Computed values

| compound | space group | system | method | remark | result |
|---|---|---|---|---|---|
| HfNiAuAl | P-3m1 | neutral Hf monovacancy (V_Hf), 32-atom cell | r2SCAN | - | density of states within about 0.4 eV of the Fermi energy 0.406 states/eV per atom |
| Ta3In | Pm-3n | Cd-for-In substitution (Cd_In), 1 in 8 | r2SCAN+SOC | - | density of states within about 0.4 eV of the Fermi energy 1.175 states/eV per atom |
| NbW3Se6Te2 | P3m1 | Sb-for-Te substitution (Sb_Te) (site 1 of 2), 1 in 8 | MN15-L | - | density of states within about 0.4 eV of the Fermi energy 0.347 states/eV per atom |
| SrScAs | P4/nmm | neutral As monovacancy (V_As), 48-atom cell | HISS | - | density of states within about 0.4 eV of the Fermi energy 0.520 states/eV per atom |
| Hf3Ge2 | P4/mbm | Ag-for-Hf substitution (Ag_Hf) (4-fold site), 1 in 18 | r2SCAN | - | density of states within about 0.4 eV of the Fermi energy 0.520 states/eV per atom |
| Nb2Mo3Se10 | - | W substituting for Nb (site 2 of 2) in a sheet, 1 in 4 | GFN1-xTB (tight binding) | - | density of states within about 0.4 eV of the Fermi energy 0.681 states/eV per atom |
| Si2CGe | Cmm2 | neutral Ge monovacancy (V_Ge) (site 2 of 2), 32-atom cell | r2SCAN | - | density of states within about 0.4 eV of the Fermi energy 0.129 states/eV per atom |
| ZrNiAuAl | P-6m2 | - | HSE12s | - | density of states within about 0.4 eV of the Fermi energy 0.358 states/eV per atom |
| Fe3Sn | P63/mmc | Zn-for-Sn substitution (Zn_Sn), 1 in 6 | vdW-DF2 | - | density of states within about 0.4 eV of the Fermi energy 0.636 states/eV per atom; spin polarization P close to the Fermi level -22.69 %; net spin magnetisation per cell 39.95 Bohr magnetons; highest spin moment of any atom 2.297 Bohr magnetons |
| Y3Fe2Co6Ni | C2/m | neutral Y monovacancy (V_Y) (16-fold site), 36-atom cell | r2SCAN | - | density of states within about 0.4 eV of the Fermi energy 0.804 states/eV per atom; spin polarization P close to the Fermi level -54.92 %; net spin magnetisation per cell 40.98 Bohr magnetons; highest spin moment of any atom 2.886 Bohr magnetons |
| YPtZnAl2 | I4mm | - | HSE06 | - | density of states within about 0.4 eV of the Fermi energy 0.418 states/eV per atom |
| KRbLiHgF6 | F-43m | - | rev-vdW-DF2 | - | density of states within about 0.4 eV of the Fermi energy 0.455 states/eV per atom |
| Hf4SSe6Te | P3m1 | neutral Hf monovacancy (V_Hf) (site 2 of 4), 36-atom cell | r2SCAN+SOC | - | density of states within about 0.4 eV of the Fermi energy 0.227 states/eV per atom |
| SrAgCu2Sb2 | P-3m1 | - | HSEsol | - | density of states within about 0.4 eV of the Fermi energy 0.317 states/eV per atom |
| YAu3Ga2 | C2/m | - | WC | - | density of states within about 0.4 eV of the Fermi energy 0.353 states/eV per atom |
| Fe2Pt3 | Fdd2 | - | r2SCAN | - | density of states within about 0.4 eV of the Fermi energy 0.660 states/eV per atom; spin polarization P close to the Fermi level -51.91 %; highest spin moment of any atom 3.389 Bohr magnetons |
| Heusler ScCu2Ga | Fm-3m | Lu-for-Sc substitution (Lu_Sc), 1 in 8 | HSEsol | - | density of states within about 0.4 eV of the Fermi energy 0.249 states/eV per atom |
| Be2Nb3 | P4/mbm | - | PBEsol | - | density of states within about 0.4 eV of the Fermi energy 0.896 states/eV per atom |
| Ti4GaC2 | Cmcm | - | HSEsol | - | density of states within about 0.4 eV of the Fermi energy 0.368 states/eV per atom |
| V3Ru | Fm-3m | neutral V vacancy (next to 8 V), 32-atom cell | PBEsol | - | density of states within about 0.4 eV of the Fermi energy 0.760 states/eV per atom |
| Zr3PdNiCuAl3 | P-6 | neutral Zr vacancy, 27-atom cell | r2SCAN | - | density of states within about 0.4 eV of the Fermi energy 0.636 states/eV per atom |
| BaNiGe | Pnma | In-for-Ge substitution (In_Ge), 1 in 8 | r2SCAN+SOC | - | density of states within about 0.4 eV of the Fermi energy 0.584 states/eV per atom |
| Zr3InB | Pm-3m | neutral Zr monovacancy (V_Zr), 35-atom cell | LDA | - | density of states within about 0.4 eV of the Fermi energy 0.620 states/eV per atom |
| HfTiCu | P4/mmm | - | SG4 | - | density of states within about 0.4 eV of the Fermi energy 0.714 states/eV per atom |
| Ti2BN | Cmcm | neutral N monovacancy (V_N), 32-atom cell | HSE06 | - | density of states within about 0.4 eV of the Fermi energy 0.290 states/eV per atom |
| TiCr6P4 | P-6m2 | neutral H interstitial, 33-atom cell | PBEsol | - | density of states within about 0.4 eV of the Fermi energy 0.972 states/eV per atom; spin polarization P close to the Fermi level -1.58 %; highest spin moment of any atom 0.739 Bohr magnetons |
| Sc2Mn3Ge | P63/mmc | - | r2SCAN | - | density of states within about 0.4 eV of the Fermi energy 0.780 states/eV per atom |
| Sc4CSe3 | Cmmm | neutral C monovacancy (V_C), 32-atom cell | SOGGA | - | density of states within about 0.4 eV of the Fermi energy 0.421 states/eV per atom |
| MgPtSn | F-43m | neutral Pt monovacancy (V_Pt), 24-atom cell | rMS-RPBEl | - | density of states within about 0.4 eV of the Fermi energy 0.430 states/eV per atom |
| A15 V3Ge | Pm-3n | W substituting for V, 1 in 24 | PBEsol | - | density of states within about 0.4 eV of the Fermi energy 1.224 states/eV per atom |
| La3Co2Ni4 | C2/m | Ba-for-La substitution (Ba_La) (site 2 of 2), 1 in 9 | HSE06 | doubtful: the cell isn't fully relaxed | density of states within about 0.4 eV of the Fermi energy 0.420 states/eV per atom |
| MgCo2P2 | I4/mmm | Ca-for-Mg substitution (Ca_Mg), 1 in 5 | HSE06 | - | density of states within about 0.4 eV of the Fermi energy 0.396 states/eV per atom |